Simulation summary

GaAlN2 [Pmc21], (100) surface, ending in AlN over GaN, from the bulk band edges; r2SCAN meta-GGA; valence band maximum below the vacuum level: 6.04 eV
IrBi2(001) slab [P2_1/c], Bi-terminated, with Bi and Ir beneath; r2SCAN+rVV10; WF: 4.37 eV
Cr3Al4(101) slab [I4/mmm], terminated by half a plane of Cr, with Al and Cr beneath; r2SCAN meta-GGA; vertical relaxation of surface chromium (negative towards the centre of the slab): 0.19 Å
chalcopyrite AgGaS2 [I-42d], Co on Ga's site; HSE06 hybrid DFT; photoluminescence linewidth at 300 K for recombination of a conduction-band electron with the defect in charge state 0: 0.28 eV
CsAgO [I4/mmm], interstitial H (H_i); DD-RSH-CAM; donor level (1+/0) above Ev: 3.48 eV; donor level (1+/0) below Ec: 0.83 eV; acceptor level (0/1-) above Ev: 3.80 eV; acceptor level (0/1-) below Ec: 0.51 eV
Y2SiO4(CO3) [P-1], (001) surface, ending in 2 O over O; r2SCAN meta-GGA; position of filled surface states above the valence band edge: 0.21 eV; surface LUMO depth below the bulk conduction band minimum: 0.17 eV; mean in-plane tensile surface stress: 1.1 N/m
HfZrO4 [Pc], H migration by the interstitial mechanism, ordered ferroelectric, charge +1; r2SCAN meta-GGA; E_mig within the (0 1 0) plane: 0.83 eV; upper-bound migration barrier for 3D percolation: 1.36 eV
CsBiGeS4 [P21/c], (010) surface, ending in half a plane of S over half a plane of S, S, Bi, Ge, Cs2S2, Ge, Bi, S and 2 S, from the bulk band edges; r2SCAN+rVV10; valence band maximum below the vacuum level: 6.04 eV